Computed values

r2SCAN meta-GGA gives trigonal CaTlO$_6$I (P312, No. 149) (on the lattice of BaTlO6I) a relative permittivity ε$_r$ (electronic contribution, averaged over directions) of 3.519 and a mean long-wavelength refractive index of 1.876.
PBEsol+DMFT predicts that orthorhombic BaNi$_2$Ge$_2$ (Fmmm, No. 69) has a largest long-lived d-shell local moment in the paramagnetic state of 0.054 μ_B, a maximum instantaneous local moment of a d shell of 0.980 μ_B and a mass enhancement m*/m of 1.171.
DFT (PBEsol) gives triclinic GaPSSe$_3$ (P1, No. 1) (remark: without LO-TO splitting) a highest phonon wavenumber at q = 0 (without LO–TO splitting) of 501 1/cm.
r2SCAN meta-GGA gives SrCO3 (R3m) (-1% uniaxial strain along [1-100]) a ΔE vs. the undeformed cell of 0.505 meV atom⁻¹ and a uniaxial tensile stress (negative in compression) of -1.264 GPa.
r2SCAN+D3(BJ) predicts that HfZr3Au4Al4 (Imm2) (remark: doubtful: the cell and its end members may not have kept one structure) has a ΔE$_{mix}$ vs. P$\bar{6}$m2 ZrAuAl and P$\bar{6}$m2 HfAuAl of -5.802 meV atom⁻¹.
PET-MAD-S 1.6 (machine-learned potential) predicts that orthorhombic Sr$_2$Au (Pnnm, No. 58) has a formation energy from the elements of -0.55 eV/atom.
r2SCAN meta-GGA predicts that hexagonal Fe$_3$Sn (+0.5% uniaxial strain along [1-100]) (remark: without LO-TO splitting) has a highest phonon wavenumber at q = 0 (without LO–TO splitting) of 266 1/cm.
LDA+SOC predicts that tetragonal Cs$_2$PbCl$_2$At$_2$ (I4/mmm, No. 139) has a CBM effective mass of 0.32 m0.
optB88-vdW gives orthorhombic Ti$_3$NiN (Cmcm, No. 63) (on the lattice of Zr3NiN) an average DOS within approximately ±0.2 eV of the Fermi level of 0.919 states/eV per atom.
HSE06 hybrid DFT predicts that tetragonal Y$_2$NBi (P4/nmm, No. 129) (-1% biaxial strain in the (110) plane) has a lowest zone-center optical phonon frequency (negative if imaginary) of 51.08 1/cm.
DFT (PBEsol) predicts that cubic NiAl (nickel monoaluminide) (P2$_1$3, No. 198) has a lowest zone-center optical phonon frequency (negative if imaginary) of 159.7 1/cm.
DFT (PBEsol) predicts that tetragonal Ag$_4$In (I4/m, No. 87) has a bulk modulus K of 107 GPa.
r2SCAN meta-GGA predicts that rhombohedral Rb$_3$WO$_3$F$_3$ (R3, No. 146) has a CBM effective mass of 2.74 m0.
r2SCAN meta-GGA gives tetragonal Ni$_2$AgZn (P4/mmm, No. 123) (at 6 GPa) a cell parameter along the c axis of 6.179 Å, a density of 9.890 g/cm3, an average nearest-neighbor distance of 2.467 Å and an average nearest-neighbor distance at the 12-coordinate Ni site of 2.611 Å.
PBEsol+SOC gives monoclinic CrGaNbVO$_8$ (Cm, No. 8) a magnetization M of 0.25 μB per atom.
MACE-MPA-0 (machine-learned potential) predicts that hexagonal BaMg$_3$Se$_4$ (P6$_3$/mmc, No. 194) has a bulk modulus K of 53 GPa.